transition-state theory on rev-vdW-DF2//r²SCAN+rVV10 gives H2 adsorbed on a full inhibitor layer of ethanol (bound by EtOH + OH* → C2H5O* + H2O; 3.4 per nm²) on amorphous SiO2 with 4.1 OH per nm² (1.45 nm² cell) (remark: r2SCAN+rVV10 missed its lab check on layers' densities and losses; one patch of a glass that a learned potential made; the slab has a lower form) an Arrhenius E_a for molecular desorption at 250 °C of 0.03 eV, a log10(k_des/s⁻¹) for molecular desorption at 150 °C of 11.9, a log10(k_des/s⁻¹) for molecular desorption at 250 °C of 12.0, a log10(k_des/s⁻¹) for molecular desorption at 350 °C of 12.0 and a log10(k_des/s⁻¹) for molecular desorption at 450 °C of 12.0.
r²SCAN+rVV10 predicts that (111)-oriented polar orthorhombic Hf0.5Zr0.5O2 (space group Pca2_1) between short-circuited (0001)-oriented ruthenium electrodes (6 cation planes thick, ordered alloy, hcp Ru strained to fit the film, abrupt single-domain model, polarization counted from cubic fluorite, polarized from bottom to top, with one O vacancy in the outermost layer at the bottom interface, one per 45 Å², neutral cell, planes counted from the interface that the polarization points away from) (remark: not checked against measurements) has a polar cation–anion offset (out of plane, cation plane no. 1) of 0.15 Å, a polar cation–anion offset (out of plane, cation plane no. 2) of 0.18 Å, a polar cation–anion offset (out of plane, cation plane no. 3) of 0.19 Å, a polar cation–anion offset (out of plane, cation plane no. 4) of 0.19 Å, a polar cation–anion offset (out of plane, cation plane no. 5) of 0.18 Å and a polar cation–anion offset (out of plane, cation plane no. 6) of 0.23 Å.